DFT results

formula  symmetry  theory  volume [Å3/atom]
GaAl2N3  No. 8  r2SCANh  10.7